Task: estimate the scalar-relativistic PBE0 result for the isolated neutral C–Cd diatomic system (lowest electronic state found, relative to the separate atoms) (remark: not checked against measurements).
Answer: interaction energy (0.15 Å apart) 9485.6 eV, interaction energy (0.2 Å apart) 5574.7 eV, interaction energy (0.25 Å apart) 3497.1 eV, interaction energy (0.3 Å apart) 2289.9 eV, interaction energy (0.35 Å apart) 1565.6 eV and interaction energy (0.4 Å apart) 1115.3 eV

Q: What does scalar-relativistic CCSD(T) give for the isolated neutral Ir–Pb diatomic system (lowest electronic state found, relative to the separate atoms) (remark: not checked against measurements; lacks spin-orbit coupling, which matters here)?
A: The interaction energy (1.2 Å apart) is 156.7 eV, the interaction energy (1.3 Å apart) is 101.7 eV, the interaction energy (1.4 Å apart) is 65.79 eV, the interaction energy (1.5 Å apart) is 41.50 eV, the interaction energy (1.6 Å apart) is 25.55 eV and the interaction energy (1.8 Å apart) is 8.199 eV.

Q: What does scalar-relativistic ωB97M-V give for an isolated pair of neutral K and Rb atoms (lowest electronic state found, relative to the separate atoms) (remark: not checked against measurements)?
A: The interaction energy (1.2 Å apart) is 72.13 eV, the interaction energy (1.3 Å apart) is 51.74 eV, the interaction energy (1.4 Å apart) is 37.39 eV, the interaction energy (1.5 Å apart) is 27.18 eV, the interaction energy (1.6 Å apart) is 19.79 eV and the interaction energy (1.8 Å apart) is 10.43 eV.

Q: What does scalar-relativistic PBE0 give for the isolated neutral H–Sb diatomic system (lowest electronic state found, relative to the separate atoms) (remark: not checked against measurements)?
A: The interaction energy (0.05 Å apart) is 9520.4 eV, the interaction energy (0.07 Å apart) is 5942.9 eV, the interaction energy (0.1 Å apart) is 3450.9 eV, the interaction energy (0.125 Å apart) is 2385.8 eV, the interaction energy (0.15 Å apart) is 1740.0 eV and the interaction energy (0.2 Å apart) is 1037.5 eV.

Q: What does scalar-relativistic LDA give for the isolated neutral Ca–Mn diatomic system (lowest electronic state found, relative to the separate atoms) (remark: not checked against measurements)?
A: The interaction energy (0.5 Å apart) is 955.2 eV, the interaction energy (0.6 Å apart) is 526.9 eV, the interaction energy (0.7 Å apart) is 284.2 eV, the interaction energy (0.8 Å apart) is 162.5 eV, the interaction energy (0.9 Å apart) is 99.12 eV and the interaction energy (1 Å apart) is 61.43 eV.

Task: estimate the scalar-relativistic PBE0 result for an isolated pair of neutral Na and Ca atoms (lowest electronic state found, relative to the separate atoms) (remark: not checked against measurements).
Answer: interaction energy (0.9 Å apart) 87.59 eV, interaction energy (1 Å apart) 62.26 eV, interaction energy (1.1 Å apart) 44.00 eV, interaction energy (1.2 Å apart) 30.81 eV, interaction energy (1.3 Å apart) 21.64 eV and interaction energy (1.4 Å apart) 15.29 eV

Q: What does scalar-relativistic r²SCAN give for the isolated neutral Cs–La diatomic system (lowest electronic state found, relative to the separate atoms) (remark: not checked against measurements; r2SCAN's free La atom has a configuration that isn't the lowest in CCSD(T))?
A: The interaction energy (2 Å apart) is 11.94 eV, the interaction energy (2.2 Å apart) is 5.732 eV, the interaction energy (2.4 Å apart) is 2.519 eV, the interaction energy (2.6 Å apart) is 0.911 eV, the interaction energy (2.8 Å apart) is 0.115 eV and the interaction energy (3 Å apart) is -0.259 eV.

Task: estimate the scalar-relativistic CCSD(T) result for the isolated neutral Na–S diatomic system (lowest electronic state found, relative to the separate atoms) (remark: not checked against measurements).
Answer: interaction energy (1.5 Å apart) 6.176 eV, interaction energy (1.6 Å apart) 3.611 eV, interaction energy (1.8 Å apart) 0.395 eV, interaction energy (2 Å apart) -1.246 eV and interaction energy (2.2 Å apart) -2.140 eV

Task: estimate the scalar-relativistic Hartree-Fock result for an isolated pair of neutral Mn and I atoms (lowest electronic state found, relative to the separate atoms) (remark: not checked against measurements).
Answer: interaction energy (1.3 Å apart) 54.18 eV, interaction energy (1.4 Å apart) 36.64 eV, interaction energy (1.5 Å apart) 24.96 eV, interaction energy (1.6 Å apart) 17.06 eV, interaction energy (1.8 Å apart) 7.158 eV and interaction energy (2 Å apart) 1.835 eV

Q: What does scalar-relativistic PBE0 give for an isolated pair of neutral Rb and Hg atoms (lowest electronic state found, relative to the separate atoms) (remark: not checked against measurements)?
A: The interaction energy (2.4 Å apart) is 2.285 eV, the interaction energy (2.6 Å apart) is 1.259 eV, the interaction energy (2.8 Å apart) is 0.659 eV, the interaction energy (3 Å apart) is 0.312 eV, the interaction energy (3.25 Å apart) is 0.082 eV and the interaction energy (3.5 Å apart) is -0.023 eV.

Task: estimate the scalar-relativistic PBE0 result for the isolated neutral Li–As diatomic system (lowest electronic state found, relative to the separate atoms) (remark: not checked against measurements).
Answer: interaction energy (0.8 Å apart) 49.83 eV, interaction energy (0.9 Å apart) 31.97 eV, interaction energy (1 Å apart) 21.32 eV, interaction energy (1.1 Å apart) 14.65 eV, interaction energy (1.2 Å apart) 10.27 eV and interaction energy (1.3 Å apart) 7.276 eV

Task: estimate the scalar-relativistic CCSD(T) result for the isolated neutral Cl–Mn diatomic system (lowest electronic state found, relative to the separate atoms) (remark: not checked against measurements; less sure, as one determinant describes the pair poorly).
Answer: interaction energy (1.5 Å apart) 5.462 eV and interaction energy (1.6 Å apart) 2.321 eV